Relaxed structures from a DFT study of these cases:
- HfCl4 adsorbed on a full inhibitor layer of butyltrihydroxysilane (bound by Si(nBu)(OH)3 + OH* → SiC4H11O3* + H2O; 4.2 per nm²) on amorphous HfO2 with 6.7 OH per nm²
- the reaction [C4H10O3Si]H* + HfCl4 → [C4H10O3Si]HfCl3* + HCl at a full inhibitor layer of butyltrihydroxysilane (bound by Si(nBu)(OH)3 + OH* → SiC4H11O3* + H2O; 4.2 per nm²) on amorphous HfO2 with 6.7 OH per nm²
- the reaction HfCl4 → HfCl3* + Cl* at a full inhibitor layer of butyltrihydroxysilane (bound by Si(nBu)(OH)3 + OH* → SiC4H11O3* + H2O; 4.2 per nm²) on amorphous HfO2 with 6.7 OH per nm²
- the reaction O-H* + HfCl4 → O-HfCl3* + HCl at a full inhibitor layer of butyltrihydroxysilane (bound by Si(nBu)(OH)3 + OH* → SiC4H11O3* + H2O; 4.2 per nm²) on amorphous HfO2 with 6.7 OH per nm²
- HfCl4 adsorbed on a full inhibitor layer of butyltrihydroxysilane (bound by Si(nBu)(OH)3 + OH* → SiC4H11O3* + H2O; 4.2 per nm²), less one molecule per cell, on amorphous HfO2 with 6.7 OH per nm²
- the reaction HfCl4 → HfCl3* + Cl* at a full inhibitor layer of butyltrihydroxysilane (bound by Si(nBu)(OH)3 + OH* → SiC4H11O3* + H2O; 4.2 per nm²), less one molecule per cell, on amorphous HfO2 with 6.7 OH per nm²
- the reaction O-H* + HfCl4 → O-HfCl3* + HCl at a full inhibitor layer of butyltrihydroxysilane (bound by Si(nBu)(OH)3 + OH* → SiC4H11O3* + H2O; 4.2 per nm²), less one molecule per cell, on amorphous HfO2 with 6.7 OH per nm²
- the reaction [C4H10O3Si]H* + HfCl4 → [C4H10O3Si]HfCl3* + HCl at a full inhibitor layer of butyltrihydroxysilane (bound by Si(nBu)(OH)3 + OH* → SiC4H11O3* + H2O; 4.2 per nm²), less one molecule per cell, on amorphous HfO2 with 6.7 OH per nm²

They can include metastable forms and reference structures, such as a clean host or a free molecule. Learned potentials proposed many of the starting structures, and made any amorphous part.

A slab (C16Cl4H54Hf29O71Si4), relaxed in r2SCAN+rVV10 with the first 49 atoms held:
178
Lattice="11.0452 0 0 -0.3012 10.8186 0 0 0 32.5" pbc="T T F"
H 3.936 6.808 6
O 4.147 7.473 6.655
H 0.503 1.544 7.021
H 2.618 3.776 7.005
O 1.034 0.885 7.479
O 1.971 3.436 7.627
H 6.892 8.544 7.691
O 1.544 9.102 7.869
O 9.528 8.735 8.066
Hf 3.057 7.979 8.209
H 4.377 10.627 8.22
O 2.018 6.307 8.3
O 4.565 9.685 8.312
O 6.901 8.257 8.61
Hf -0.088 9.996 8.559
O 10.165 4.413 8.75
Hf 2.333 1.742 8.914
O 4.261 1.958 8.916
Hf 1.026 4.792 8.981
H 6.879 6.044 8.958
O 9.872 0.572 9.287
O 6.962 5.309 9.578
O 7.571 2.533 9.751
Hf 8.725 8.243 9.782
O 1.72 0.124 9.932
Hf 5.617 9.168 10.042
O 1.548 3.061 10.13
Hf 8.717 4.309 10.109
O 3.958 7.954 10.117
Hf 5.618 2.347 10.356
O 9.403 6.454 10.389
O 10.53 9.066 10.431
O 5.564 0.263 10.567
Hf 8.797 1.012 10.78
O 7.66 9.826 10.836
O 0.983 5.385 10.872
O 5.046 4.194 10.951
O 6.887 7.56 10.973
O 9.74 2.813 11.216
Hf 6.206 5.764 11.69
O 1.466 8.172 11.661
Hf 0.733 10.249 11.7
Hf -0.152 6.857 11.828
Hf 0.517 3.438 11.92
O 7.726 4.499 11.956
O 4.279 2.079 12.061
O 6.846 1.814 12.203
Hf 3.387 7.977 12.179
O 5.192 9.052 12.168
O 10.024 0.165 12.229
O 1.039 1.488 12.355
O 4.174 6.148 12.37
O 2.86 10.216 12.523
O 10.258 5.045 12.585
Hf 5.209 0.317 12.675
O 9.372 8.107 12.749
Hf 4.007 3.953 12.773
Hf 7.336 8.744 12.768
O 2.03 4.136 13.15
O 6.764 6.904 13.454
Hf 7.443 3.149 13.586
O 5.777 4.338 13.592
O 6.665 10.469 13.616
O 0.486 9.853 13.756
O 0.378 6.859 13.909
Hf 10.785 1.058 13.974
O -0.053 3.147 14.136
O 8.855 1.731 14.196
O 2.882 8.16 14.249
O 4.452 0.272 14.646
O 3.78 2.863 14.572
Hf 10.225 5.117 14.567
Hf 2.339 10.243 14.616
Hf 10.061 8.556 14.67
O 8.247 4.666 14.867
O 7.934 8.725 14.886
O 1.602 1.252 15.045
H 5.523 5.203 14.976
O 6.548 1.926 15.116
Hf 1.847 3.345 15.077
Hf 7.995 0.24 15.346
O 3.166 5.19 15.309
O 9.659 10.485 15.304
Hf 7.429 6.694 15.357
Hf 1.923 6.767 15.359
O 9.438 6.771 15.517
O 0.734 5.009 15.84
O 5.678 5.704 15.828
Hf 4.794 1.89 15.95
O 0.56 8.218 16.123
H 8.137 4.095 16.48
O 2.336 9.955 16.639
H 0.983 8.922 16.655
O 2.932 3.172 16.965
O 6.472 9.947 16.965
O 8.453 1.222 17.055
Hf 4.122 5.058 17.116
O 3.047 6.924 17.124
O 10.536 2.854 17.157
O 5.443 3.411 17.218
H 6.407 3.593 17.339
O 7.111 7.416 17.262
H 5.682 10.485 17.289
H 10.86 3.742 17.36
O 8.08 3.856 17.434
O 4.665 0.542 17.498
H 9.906 7.535 17.659
Si 9.017 2.522 17.784
H 2.613 2.914 17.84
H 3.047 7.611 17.81
H 9.338 9.928 17.93
Si 7.151 8.836 18.023
Si 3.034 10.544 17.966
H 6.39 6.413 18.202
H 1.582 1.359 18.366
O 5.631 5.84 18.52
H 0.865 6.276 18.557
C 8.869 9.193 18.595
C 9.709 7.903 18.665
O 3.514 9.18 18.816
H 0.598 8.811 18.861
C 2.285 0.839 19.032
O 3.511 4.867 19.102
H 5.133 8.904 19.053
H 9.145 7.112 19.159
O 6.083 8.785 19.336
H 2.99 1.596 19.41
C -0.018 8.076 19.395
C 0.732 6.761 19.528
C 9.066 2.375 19.625
H 8.817 9.677 19.577
H 3.387 9.25 19.787
H 0.467 0.077 19.936
H 9.579 1.443 19.894
Si 4.857 5.283 19.873
H 8.038 2.251 19.988
H 10.793 3.607 20.031
H 9.287 4.501 19.995
H 1.731 6.899 19.951
H 5.614 3.054 20.078
C 1.503 0.268 20.23
H 0.192 6.069 20.175
C 9.737 3.558 20.33
H -0.2 8.502 20.388
H 1.595 10.115 20.539
C 5.648 3.9 20.78
O 4.643 6.654 20.862
H 6.702 4.099 20.98
Cl 7.706 6.633 21.062
H 3.731 6.855 21.108
H 1.078 2.147 21.189
C 1.529 1.183 21.447
Hf 6.088 8.276 21.625
H 2.575 1.39 21.702
Cl 3.928 9.44 21.758
H 5.269 1.415 21.881
H 3.838 3.456 21.903
C 9.655 3.476 21.852
Cl 7.453 10.154 21.942
C 4.92 3.523 22.079
H 9.959 2.474 22.169
H 8.608 3.581 22.158
H 0.513 4.42 22.282
H 10.186 5.534 22.293
H 10.836 0.298 22.403
C 0.824 0.563 22.644
C 5.415 2.195 22.638
C 10.504 4.523 22.558
H 6.497 2.255 22.797
H 5.063 4.316 22.822
H 1.033 10.467 22.959
H 0.803 1.243 23.497
H 10.433 4.429 23.643
H 3.644 1.701 23.79
Cl 5.888 7.552 23.833
C 4.724 1.791 23.931
H 5.091 0.828 24.291
H 4.895 2.532 24.716

A slab (C16Cl4H54Hf29O71Si4), relaxed in r2SCAN+rVV10 with the first 49 atoms held:
178
Lattice="11.0452 0 0 -0.3012 10.8186 0 0 0 32.5" pbc="T T F"
H 3.936 6.808 6
O 4.147 7.473 6.655
H 0.503 1.544 7.021
H 2.618 3.776 7.005
O 1.034 0.885 7.479
O 1.971 3.436 7.627
H 6.892 8.544 7.691
O 1.544 9.102 7.869
O 9.528 8.735 8.066
Hf 3.057 7.979 8.209
H 4.377 10.627 8.22
O 2.018 6.307 8.3
O 4.565 9.685 8.312
O 6.901 8.257 8.61
Hf -0.088 9.996 8.559
O 10.165 4.413 8.75
Hf 2.333 1.742 8.914
O 4.261 1.958 8.916
Hf 1.026 4.792 8.981
H 6.879 6.044 8.958
O 9.872 0.572 9.287
O 6.962 5.309 9.578
O 7.571 2.533 9.751
Hf 8.725 8.243 9.782
O 1.72 0.124 9.932
Hf 5.617 9.168 10.042
O 1.548 3.061 10.13
Hf 8.717 4.309 10.109
O 3.958 7.954 10.117
Hf 5.618 2.347 10.356
O 9.403 6.454 10.389
O 10.53 9.066 10.431
O 5.564 0.263 10.567
Hf 8.797 1.012 10.78
O 7.66 9.826 10.836
O 0.983 5.385 10.872
O 5.046 4.194 10.951
O 6.887 7.56 10.973
O 9.74 2.813 11.216
Hf 6.206 5.764 11.69
O 1.466 8.172 11.661
Hf 0.733 10.249 11.7
Hf -0.152 6.857 11.828
Hf 0.517 3.438 11.92
O 7.726 4.499 11.956
O 4.279 2.079 12.061
O 6.846 1.814 12.203
Hf 3.387 7.977 12.179
O 5.192 9.052 12.168
O 10.025 0.167 12.229
O 1.043 1.487 12.358
O 4.176 6.148 12.371
O 2.862 10.216 12.515
O 10.259 5.044 12.583
Hf 5.22 0.318 12.673
Hf 4.006 3.953 12.772
O 9.371 8.107 12.752
Hf 7.337 8.742 12.77
O 2.029 4.139 13.151
O 6.762 6.904 13.458
Hf 7.441 3.152 13.586
O 5.774 4.337 13.594
O 6.671 10.47 13.617
O 0.485 9.851 13.757
O 0.376 6.857 13.91
Hf 10.785 1.059 13.976
O -0.051 3.147 14.135
O 8.855 1.734 14.197
O 2.878 8.157 14.242
O 4.459 0.277 14.641
O 3.775 2.864 14.572
Hf 10.225 5.121 14.566
Hf 2.345 10.251 14.595
Hf 10.059 8.555 14.677
O 8.244 4.67 14.857
O 7.932 8.726 14.891
O 1.604 1.25 15.049
H 5.523 5.206 14.98
O 6.549 1.928 15.119
Hf 1.844 3.348 15.081
O 3.162 5.185 15.322
O 9.657 10.487 15.305
Hf 7.994 0.251 15.35
Hf 7.427 6.7 15.365
Hf 1.925 6.77 15.363
O 9.435 6.769 15.523
O 0.731 5.013 15.843
O 5.677 5.707 15.833
Hf 4.789 1.894 15.951
O 0.544 8.2 16.136
H 8.12 4.103 16.436
H 0.997 8.915 16.63
O 2.362 9.902 16.598
O 2.926 3.167 16.973
O 6.46 9.958 16.968
O 8.451 1.235 17.062
O 10.524 2.878 17.127
Hf 4.126 5.055 17.124
O 3.06 6.926 17.124
O 5.441 3.408 17.217
H 6.407 3.597 17.329
H 10.852 3.768 17.314
O 7.111 7.425 17.271
H 5.683 10.497 17.304
O 8.063 3.874 17.395
O 4.622 0.568 17.511
H 9.875 7.52 17.737
Si 9.009 2.554 17.765
H 2.614 2.892 17.844
H 3.065 7.62 17.802
H 9.321 9.939 17.891
Si 3.009 10.525 17.934
Si 7.143 8.846 18.029
H 6.408 6.391 18.236
H 1.443 1.253 18.332
O 5.665 5.797 18.54
H 0.908 6.369 18.618
C 8.858 9.233 18.592
C 9.715 7.961 18.722
H 0.598 8.891 18.75
O 3.529 9.182 18.8
C 2.1 0.649 18.974
H 5.116 8.918 19.041
O 3.514 4.881 19.106
H 9.184 7.206 19.301
O 6.067 8.798 19.332
C 0.02 8.202 19.375
H 1.127 10.72 19.407
H 8.804 9.767 19.547
C 9.071 2.474 19.609
C 0.792 6.906 19.563
H 3.191 2.386 19.708
H 3.365 9.245 19.767
H 9.649 1.592 19.912
H 10.695 3.873 19.898
H 9.117 4.62 19.922
Si 4.853 5.295 19.892
H 8.055 2.298 19.987
H 1.798 7.085 19.953
C 2.715 1.484 20.109
C 9.666 3.733 20.255
H 0.279 6.245 20.261
H -0.118 8.7 20.342
H 5.417 3.024 20.396
H 3.522 0.919 20.588
H 0.935 2.521 20.72
O 4.62 6.702 20.823
C 5.545 3.962 20.951
H 3.702 6.91 21.043
H 6.613 4.085 21.132
Cl 7.646 6.645 21.08
C 1.702 1.892 21.179
H 0.376 0.154 21.251
Hf 6.041 8.307 21.617
C 9.668 3.673 21.78
Cl 3.838 9.393 21.758
C 1.045 0.722 21.902
H 2.211 2.519 21.915
Cl 7.39 10.204 21.89
H 10.014 2.682 22.092
H 8.638 3.754 22.139
H 3.688 4.042 22.075
H 0.518 4.671 22.12
H 10.161 5.747 22.2
H 1.793 0.032 22.297
C 4.759 3.912 22.277
C 10.521 4.745 22.444
H 4.635 1.767 22.457
H 0.444 1.071 22.743
H 7.062 2.264 22.686
H 5.057 4.765 22.896
C 4.953 2.62 23.067
C 6.387 2.407 23.53
H 10.502 4.647 23.531
Cl 5.88 7.619 23.841
H 4.287 2.643 23.935
H 6.743 3.265 24.107
H 6.47 1.519 24.158

A slab (C16H54Hf28O71Si4), relaxed in r2SCAN+rVV10 with the first 49 atoms held:
173
Lattice="11.0452 0 0 -0.3012 10.8186 0 0 0 32.5" pbc="T T F"
H 3.936 6.808 6
O 4.147 7.473 6.655
H 0.503 1.544 7.021
H 2.618 3.776 7.005
O 1.034 0.885 7.479
O 1.971 3.436 7.627
H 6.892 8.544 7.691
O 1.544 9.102 7.869
O 9.528 8.735 8.066
Hf 3.057 7.979 8.209
H 4.377 10.627 8.22
O 2.018 6.307 8.3
O 4.565 9.685 8.312
O 6.901 8.257 8.61
Hf -0.088 9.996 8.559
O 10.165 4.413 8.75
Hf 2.333 1.742 8.914
O 4.261 1.958 8.916
Hf 1.026 4.792 8.981
H 6.879 6.044 8.958
O 9.872 0.572 9.287
O 6.962 5.309 9.578
O 7.571 2.533 9.751
Hf 8.725 8.243 9.782
O 1.72 0.124 9.932
Hf 5.617 9.168 10.042
O 1.548 3.061 10.13
Hf 8.717 4.309 10.109
O 3.958 7.954 10.117
Hf 5.618 2.347 10.356
O 9.403 6.454 10.389
O 10.53 9.066 10.431
O 5.564 0.263 10.567
Hf 8.797 1.012 10.78
O 7.66 9.826 10.836
O 0.983 5.385 10.872
O 5.046 4.194 10.951
O 6.887 7.56 10.973
O 9.74 2.813 11.216
Hf 6.206 5.764 11.69
O 1.466 8.172 11.661
Hf 0.733 10.249 11.7
Hf -0.152 6.857 11.828
Hf 0.517 3.438 11.92
O 7.726 4.499 11.956
O 4.279 2.079 12.061
O 6.846 1.814 12.203
Hf 3.387 7.977 12.179
O 5.192 9.052 12.168
O 10.028 0.163 12.225
O 1.042 1.488 12.351
O 4.172 6.148 12.37
O 2.863 10.217 12.532
O 10.259 5.044 12.585
Hf 5.21 0.316 12.676
O 9.375 8.104 12.745
Hf 4.01 3.951 12.775
Hf 7.339 8.743 12.765
O 2.035 4.127 13.148
O 6.759 6.906 13.453
Hf 7.442 3.153 13.583
O 5.777 4.346 13.591
O 6.671 10.474 13.603
O 0.492 9.848 13.756
O 0.372 6.857 13.913
Hf 10.79 1.061 13.967
O -0.048 3.149 14.138
O 8.861 1.747 14.177
O 2.875 8.156 14.256
O 3.794 2.86 14.584
Hf 10.223 5.121 14.567
Hf 2.342 10.243 14.621
O 4.458 0.268 14.656
Hf 10.062 8.553 14.673
O 8.248 4.666 14.866
O 7.944 8.726 14.87
O 1.608 1.248 15.035
H 5.537 5.187 14.977
O 6.547 1.933 15.121
Hf 1.851 3.342 15.077
Hf 8.001 0.255 15.324
O 3.151 5.176 15.31
O 9.663 10.491 15.284
Hf 7.427 6.698 15.355
Hf 1.916 6.763 15.367
O 9.436 6.771 15.532
O 0.725 5.001 15.85
O 5.685 5.69 15.831
Hf 4.794 1.878 15.968
O 0.541 8.208 16.15
H 8.153 4.11 16.469
H 0.991 8.92 16.652
O 2.337 9.957 16.654
O 6.473 9.986 16.849
O 8.481 1.233 17.043
O 2.933 3.135 16.962
Hf 4.123 5.047 17.112
O 3.026 6.908 17.117
O 10.578 2.854 17.178
O 5.453 3.409 17.238
O 7.095 7.458 17.231
H 5.693 10.494 17.229
H 6.416 3.595 17.335
H 10.877 3.767 17.295
O 8.118 3.873 17.427
O 4.665 0.525 17.532
H 9.52 9.728 17.607
H 3.166 7.648 17.735
Si 9.045 2.533 17.763
H 2.575 2.914 17.83
Si 7.19 8.914 17.94
H 9.738 7.295 18.043
Si 3.081 10.462 17.993
H 6.234 6.618 18.136
C 8.94 9.268 18.412
O 5.487 6.034 18.495
O 3.639 9.069 18.745
H 1.263 0.57 18.829
H 0.526 8.863 18.84
H 0.902 6.394 18.883
C 9.623 7.977 18.89
O 3.484 4.835 19.081
C 2.296 0.566 19.2
H 2.619 1.614 19.22
H 5.342 8.928 19.173
H 8.915 10.014 19.216
O 6.307 8.962 19.307
C -0.06 8.228 19.518
C 9.06 2.376 19.611
H 8.991 7.454 19.62
H 3.277 8.786 19.594
C 0.696 6.94 19.807
H 9.579 1.445 19.871
H 8.023 2.233 19.944
Si 4.668 5.575 19.874
H 10.751 3.642 20.073
H 9.218 4.489 20.054
H 6.351 3.896 20.277
H 1.654 7.111 20.301
C 9.695 3.549 20.36
H -0.194 8.811 20.437
H 0.111 6.284 20.454
C 2.328 0.054 20.646
O 4.131 6.903 20.695
H 1.763 9.809 20.679
C 5.709 4.48 20.948
H 3.346 0.133 21.045
H 0.373 0.802 21.075
H 4.251 2.906 21.171
H 4.767 7.294 21.3
C 1.36 0.809 21.551
H 1.662 1.861 21.604
H 6.39 5.066 21.578
C 4.875 3.533 21.82
C 9.603 3.408 21.876
H 6.427 2.075 22.094
H 10.041 2.448 22.171
H 8.547 3.358 22.161
H 4.177 4.107 22.442
H 0.303 4.598 22.368
H 9.839 5.505 22.38
C 10.289 4.54 22.628
C 5.727 2.644 22.717
C 1.255 0.214 22.947
H 4.327 1.009 22.922
H 0.608 9.997 22.903
H 6.342 3.276 23.367
H 2.221 0.219 23.456
H 0.551 0.774 23.566
C 4.896 1.688 23.56
H 10.215 4.407 23.709
H 5.519 1.081 24.219
H 4.179 2.232 24.181

A slab (C16H54Hf28O71Si4), relaxed in r2SCAN+rVV10 with the first 49 atoms held:
173
Lattice="11.0452 0 0 -0.3012 10.8186 0 0 0 32.5" pbc="T T F"
H 3.936 6.808 6
O 4.147 7.473 6.655
H 0.503 1.544 7.021
H 2.618 3.776 7.005
O 1.034 0.885 7.479
O 1.971 3.436 7.627
H 6.892 8.544 7.691
O 1.544 9.102 7.869
O 9.528 8.735 8.066
Hf 3.057 7.979 8.209
H 4.377 10.627 8.22
O 2.018 6.307 8.3
O 4.565 9.685 8.312
O 6.901 8.257 8.61
Hf -0.088 9.996 8.559
O 10.165 4.413 8.75
Hf 2.333 1.742 8.914
O 4.261 1.958 8.916
Hf 1.026 4.792 8.981
H 6.879 6.044 8.958
O 9.872 0.572 9.287
O 6.962 5.309 9.578
O 7.571 2.533 9.751
Hf 8.725 8.243 9.782
O 1.72 0.124 9.932
Hf 5.617 9.168 10.042
O 1.548 3.061 10.13
Hf 8.717 4.309 10.109
O 3.958 7.954 10.117
Hf 5.618 2.347 10.356
O 9.403 6.454 10.389
O 10.53 9.066 10.431
O 5.564 0.263 10.567
Hf 8.797 1.012 10.78
O 7.66 9.826 10.836
O 0.983 5.385 10.872
O 5.046 4.194 10.951
O 6.887 7.56 10.973
O 9.74 2.813 11.216
Hf 6.206 5.764 11.69
O 1.466 8.172 11.661
Hf 0.733 10.249 11.7
Hf -0.152 6.857 11.828
Hf 0.517 3.438 11.92
O 7.726 4.499 11.956
O 4.279 2.079 12.061
O 6.846 1.814 12.203
Hf 3.387 7.977 12.179
O 5.192 9.052 12.168
O 10.041 0.145 12.211
O 1.045 1.488 12.33
O 4.16 6.146 12.363
O 2.868 10.214 12.537
O 10.282 5.043 12.634
Hf 5.232 0.323 12.669
Hf 3.992 3.95 12.778
O 9.384 8.099 12.751
Hf 7.348 8.744 12.769
O 2.019 4.114 13.178
O 6.739 6.93 13.453
Hf 7.438 3.192 13.576
O 5.754 4.354 13.589
O 6.697 10.48 13.622
O 0.502 9.833 13.748
Hf 10.805 1.057 13.929
O 0.371 6.864 13.928
O 8.875 1.761 14.089
O -0.04 3.127 14.17
O 2.917 8.14 14.266
O 4.486 0.25 14.649
O 3.782 2.844 14.577
Hf 10.182 5.073 14.644
Hf 2.364 10.214 14.612
O 8.171 4.777 14.726
Hf 10.082 8.546 14.677
O 7.979 8.728 14.863
O 1.653 1.198 14.976
H 5.513 5.296 14.968
O 6.582 1.934 15.12
Hf 1.846 3.319 15.128
Hf 8.041 0.328 15.302
O 3.214 5.188 15.302
Hf 1.906 6.732 15.325
Hf 7.458 6.714 15.346
O 9.691 10.515 15.289
O 9.472 6.781 15.589
O 0.79 5.019 15.835
O 5.676 5.782 15.828
Hf 4.812 1.855 15.934
O 0.616 8.236 16.133
H 1.061 8.93 16.662
O 2.377 10.027 16.681
H 0.606 1.376 16.767
O 8.713 1.551 16.884
O 0.313 2.291 16.899
O 9.553 4.116 16.901
O 3.074 3.076 16.965
H 6.512 3.645 16.985
O 6.721 10.113 16.967
O 5.582 3.442 17.137
Hf 4.172 5.013 17.083
O 2.877 6.841 17.24
O 7.134 7.489 17.256
H 5.892 10.566 17.314
H 10.116 4.743 17.375
O 4.8 0.537 17.501
Si 9.787 2.553 17.468
H 9.474 10.095 17.65
H 2.728 2.899 17.849
H 3.739 8.209 17.928
H 2.34 6.775 18.038
H 9.767 8.407 17.997
Si 7.38 8.916 17.984
Si 3.282 10.382 17.971
H 6.184 6.675 18.182
C 9.172 9.275 18.308
O 5.446 6.067 18.507
O 3.933 8.957 18.536
O 3.451 4.818 19.011
H 2.219 1.283 19.097
C 9.894 2.639 19.316
H 0.697 3.792 19.29
H 5.593 8.964 19.283
C 2.707 0.348 19.405
O 6.56 9.008 19.385
H 10.303 4.752 19.6
H 10.297 1.684 19.675
H 8.888 2.716 19.745
C 10.78 3.786 19.822
C 9.511 9.64 19.762
H 10.479 10.156 19.784
H 1.595 10.518 19.759
Si 4.527 5.679 19.869
H 3.801 7.805 20.032
H 4.579 1.142 20.162
H 8.777 10.351 20.155
H 10.333 7.733 20.303
C 3.693 0.626 20.552
O 3.956 7.023 20.582
H 5.78 3.768 20.676
H 8.631 7.918 20.707
C 9.593 8.441 20.698
H 7.391 5.688 20.898
H 3.752 10.491 20.957
C 5.469 4.72 21.125
H 2.837 2.448 21.285
C 0.012 3.719 21.319
H 1.86 4.845 21.267
H 0.48 2.755 21.544
H 0.442 5.827 21.613
C 3.098 1.458 21.68
C 6.675 5.467 21.701
C 0.905 4.853 21.798
H 10.105 3.728 21.859
H 4.773 4.46 21.933
H 2.159 1 22.013
H 6.354 6.439 22.091
C 9.976 8.854 22.112
H -0.12 9.396 22.117
H 7.747 3.739 22.397
H 5.002 2.03 22.547
H 9.217 9.513 22.541
H 9.263 5.761 22.636
C 7.387 4.692 22.803
H 10.082 7.994 22.773
C 4.048 1.602 22.862
H 1.109 4.784 22.869
H 4.257 0.63 23.314
C 8.543 5.476 23.406
H 3.632 2.249 23.636
H 6.663 4.434 23.583
H 8.185 6.397 23.873
H 9.077 4.9 24.164

A slab (C16H54Hf28O71Si4), relaxed in r2SCAN+rVV10 with the first 49 atoms held:
173
Lattice="11.0452 0 0 -0.3012 10.8186 0 0 0 32.5" pbc="T T F"
H 3.936 6.808 6
O 4.147 7.473 6.655
H 0.503 1.544 7.021
H 2.618 3.776 7.005
O 1.034 0.885 7.479
O 1.971 3.436 7.627
H 6.892 8.544 7.691
O 1.544 9.102 7.869
O 9.528 8.735 8.066
Hf 3.057 7.979 8.209
H 4.377 10.627 8.22
O 2.018 6.307 8.3
O 4.565 9.685 8.312
O 6.901 8.257 8.61
Hf -0.088 9.996 8.559
O 10.165 4.413 8.75
Hf 2.333 1.742 8.914
O 4.261 1.958 8.916
Hf 1.026 4.792 8.981
H 6.879 6.044 8.958
O 9.872 0.572 9.287
O 6.962 5.309 9.578
O 7.571 2.533 9.751
Hf 8.725 8.243 9.782
O 1.72 0.124 9.932
Hf 5.617 9.168 10.042
O 1.548 3.061 10.13
Hf 8.717 4.309 10.109
O 3.958 7.954 10.117
Hf 5.618 2.347 10.356
O 9.403 6.454 10.389
O 10.53 9.066 10.431
O 5.564 0.263 10.567
Hf 8.797 1.012 10.78
O 7.66 9.826 10.836
O 0.983 5.385 10.872
O 5.046 4.194 10.951
O 6.887 7.56 10.973
O 9.74 2.813 11.216
Hf 6.206 5.764 11.69
O 1.466 8.172 11.661
Hf 0.733 10.249 11.7
Hf -0.152 6.857 11.828
Hf 0.517 3.438 11.92
O 7.726 4.499 11.956
O 4.279 2.079 12.061
O 6.846 1.814 12.203
Hf 3.387 7.977 12.179
O 5.192 9.052 12.168
O 10.039 0.145 12.214
O 1.044 1.486 12.331
O 4.161 6.146 12.359
O 2.87 10.212 12.528
O 10.28 5.044 12.631
Hf 5.238 0.325 12.668
O 9.385 8.1 12.75
Hf 3.991 3.952 12.776
Hf 7.351 8.747 12.767
O 2.018 4.116 13.179
O 6.744 6.929 13.448
Hf 7.437 3.192 13.576
O 5.754 4.356 13.588
O 6.7 10.482 13.619
O 0.499 9.834 13.751
Hf 10.805 1.057 13.932
O 0.372 6.861 13.932
O 8.875 1.761 14.089
O -0.042 3.128 14.166
O 2.902 8.138 14.271
O 4.488 0.261 14.645
O 3.778 2.856 14.578
Hf 10.182 5.074 14.639
Hf 2.369 10.221 14.596
O 8.173 4.769 14.736
Hf 10.08 8.55 14.679
O 7.979 8.73 14.859
O 1.655 1.203 14.975
H 5.507 5.305 14.957
O 6.579 1.935 15.111
Hf 1.843 3.324 15.13
Hf 8.04 0.334 15.303
O 3.207 5.202 15.314
Hf 1.892 6.737 15.35
Hf 7.46 6.713 15.336
O 9.689 10.519 15.303
O 9.47 6.78 15.58
O 0.778 5.015 15.837
O 5.671 5.79 15.818
Hf 4.808 1.868 15.934
O 0.588 8.229 16.16
H 1.063 8.938 16.645
O 2.371 10 16.648
H 0.593 1.368 16.741
O 8.691 1.566 16.885
O 0.299 2.281 16.884
H 6.527 3.654 16.93
O 3.075 3.09 16.97
O 9.55 4.117 16.952
O 6.696 10.127 16.963
O 5.601 3.457 17.113
Hf 4.18 5.023 17.092
O 7.153 7.507 17.241
O 2.824 6.775 17.294
H 5.869 10.583 17.309
H 10.147 4.738 17.392
O 4.76 0.569 17.508
Si 9.784 2.543 17.477
H 9.778 8.889 17.637
H 2.757 2.89 17.86
Si 3.29 10.337 17.933
H 3.763 8.138 17.951
Si 7.348 8.936 17.986
H 6.213 6.721 18.083
H 2.329 6.786 18.122
H 9.243 10.414 18.32
O 5.448 6.144 18.44
O 4.05 8.951 18.41
C 9.113 9.33 18.387
O 3.614 4.716 19.075
H 2.081 1.049 19.196
H 10.21 6.876 19.173
H 5.522 8.934 19.168
C 9.908 2.546 19.329
C 2.652 0.136 19.408
H 0.948 3.132 19.396
O 6.487 8.972 19.368
H 10.89 4.468 19.614
H 8.51 6.922 19.59
H 10.049 1.51 19.664
H 1.604 10.193 19.669
H 8.948 2.863 19.755
Si 4.721 5.597 19.85
C 9.518 8.819 19.777
C 0.003 3.412 19.876
C 9.495 7.299 19.892
H 10.527 9.174 20.021
H 6.26 3.8 20.346
H 4.219 1.243 20.406
H 8.849 9.242 20.533
C 3.598 0.359 20.597
O 3.986 6.816 20.656
H 3.997 10.335 20.673
C 5.987 4.722 20.876
H 6.893 5.345 20.871
H 4.526 7.562 20.927
C 9.81 6.823 21.302
C 0.182 3.304 21.386
H 2.308 3.706 21.384
H 9.782 5.736 21.381
H 0.271 2.244 21.649
H 1.325 5.134 21.644
H 10.803 7.156 21.617
C 2.888 0.514 21.935
H 2.216 1.375 21.887
H 10.321 3.659 21.889
C 1.403 4.07 21.878
H 9.085 7.228 22.013
H 1.952 10.454 22.106
H 4.688 3.798 22.346
C 5.597 4.411 22.324
H 6.929 2.747 22.596
H 5.338 5.342 22.842
H 4.511 1.548 22.924
H 1.538 3.97 22.957
H 7.621 4.299 23.023
C 3.864 0.683 23.09
C 6.706 3.7 23.091
H 4.209 10.626 23.191
H 3.348 0.83 24.041
H 5.462 2.841 24.649
C 6.358 3.458 24.554
H 7.168 2.95 25.08
H 6.164 4.401 25.07
